LAK on r2SCAN geometries predicts that an O atom (bonded to 1 In and 2 Ga at 1.85 to 2.12 Å) in low-density a-InGaZnO$_{4}$ (ρ = 4.75 g/cm³) (defect-free, quenched sample 4) (remark: such values missed their lab check; a learned potential made the glass) has a quadrupole coupling C_Q of ¹⁷O of 4.98 MHz.